gaseous SiF2I, name: difluoroiodosilyl radical by PBE0-D3(BJ)//ωB97X-D3(BJ) => adiabatic ionization energy 8.23 eV
gaseous CoMe2, name: dimethylcobalt by PBE0-D3(BJ)//ωB97X-D3(BJ) (remark: not checked against measurements) => adiabatic ionization energy 7.68 eV, EA_v 0.93 eV, adiabatic electron affinity 1.30 eV, vertical detachment energy (VDE) of the anion 1.21 eV
gaseous Ru(MeCp), name: (methylcyclopentadienyl)ruthenium by r²SCAN-D4//ωB97X-D3(BJ) (remark: not checked against measurements) => adiabatic ionization energy 5.54 eV, EA_v 0.61 eV
gaseous LaCp3, name: tris(cyclopentadienyl)lanthanum by ωB97M-V//ωB97X-D3(BJ) (remark: not checked against measurements) => adiabatic ionization energy 7.48 eV, EA_v 0.16 eV, adiabatic electron affinity 0.37 eV, vertical detachment energy (VDE) of the anion 0.29 eV
gaseous MnBr(CO)5, name: bromopentacarbonylmanganese by r²SCAN-D4//ωB97X-D3(BJ) (remark: not checked against measurements; the double hybrid and the other functionals disagree; a ground state's spin is unsure) => adiabatic ionization energy 8.75 eV
gaseous MoO, name: molybdenum monoxide by B2GP-PLYP-D3(BJ)//ωB97X-D3(BJ) (remark: this method's mean absolute error is over its lab check's limit; a ground state's spin is unsure) => adiabatic ionization energy 7.39 eV
gaseous (CH3)2CHNNNH by ωB97M-V//ωB97X-D3(BJ) (remark: not checked against measurements) => adiabatic ionization energy 7.14 eV
gaseous Co(CO)3, name: tricarbonylcobalt by ωB97M-V//ωB97X-D3(BJ) (remark: unsure, as CCSD(T) disagrees) => adiabatic ionization energy 6.86 eV
gaseous CoF3, name: cobalt trifluoride by CCSD(T)//ωB97X-D3(BJ) (remark: not checked against measurements; a large triples correction; a ground state's spin is unsure) => adiabatic ionization energy 13.31 eV
gaseous SiClBrI2, name: bromochlorodiiodosilane by B2GP-PLYP-D3(BJ)//ωB97X-D3(BJ) (remark: not checked against measurements) => AIE (cation rearranges) 9.30 eV, EA_v 0.37 eV, adiabatic electron affinity 1.53 eV, vertical detachment energy (VDE) of the anion 2.67 eV
gaseous Ni(C2Me2)(CO), name: (2-butyne)(carbonyl)nickel by ωB97M-V//ωB97X-D3(BJ) (remark: not checked against measurements) => adiabatic ionization energy 6.41 eV
gaseous BCl2(NSi2H6), name: dichloro(disilylamino)borane by r²SCAN-D4//ωB97X-D3(BJ) (remark: not checked against measurements) => adiabatic ionization energy 9.42 eV
gaseous GeHF3, name: trifluorogermane by ωB97M-V//ωB97X-D3(BJ) (remark: not checked against measurements) => adiabatic ionization energy 13.24 eV, adiabatic electron affinity 0.65 eV, vertical detachment energy (VDE) of the anion 2.94 eV
gaseous LaCp, name: (cyclopentadienyl)lanthanum by CCSD(T)//ωB97X-D3(BJ) (remark: not checked against measurements; a ground state's spin is unsure) => adiabatic ionization energy 4.88 eV
gaseous SF, name: sulfur monofluoride by r²SCAN-D4//ωB97X-D3(BJ) => adiabatic ionization energy 10.02 eV
gaseous W(CO)3(CNMe), name: tricarbonyl(methyl isocyanide)tungsten by ωB97M-V//ωB97X-D3(BJ) (remark: not checked against measurements) => adiabatic ionization energy 6.91 eV
gaseous Si(SiCl3)Cl2, name: dichloro(trichlorosilyl)silicon by ωB97M-V//ωB97X-D3(BJ) => adiabatic ionization energy 7.45 eV
gaseous MoCl(NEtMe), name: chloro(ethylmethylamido)molybdenum by ωB97M-V//ωB97X-D3(BJ) (remark: not checked against measurements) => AIE (cation rearranges) 6.68 eV
gaseous CH3CO, name: acetyl radical by CCSD(T)//ωB97X-D3(BJ) => adiabatic ionization energy 6.93 eV, adiabatic electron affinity 0.43 eV
gaseous BEtCl, name: chloro(ethyl)boron by CCSD(T)//ωB97X-D3(BJ) => adiabatic ionization energy 6.60 eV
gaseous AlBr2, name: aluminium dibromide by B2GP-PLYP-D3(BJ)//ωB97X-D3(BJ) => adiabatic ionization energy 7.53 eV
gaseous Al(nBu), name: butylaluminium by ωB97M-V//ωB97X-D3(BJ) (remark: not checked against measurements) => adiabatic ionization energy 7.16 eV
gaseous TiClI, name: chloroiodotitanium by B2GP-PLYP-D3(BJ)//ωB97X-D3(BJ) (remark: not checked against measurements) => adiabatic ionization energy 7.91 eV
gaseous AlCl2(PMe3), name: dichloro(trimethylphosphine)aluminium by ωB97M-V//ωB97X-D3(BJ) (remark: not checked against measurements) => adiabatic ionization energy 5.53 eV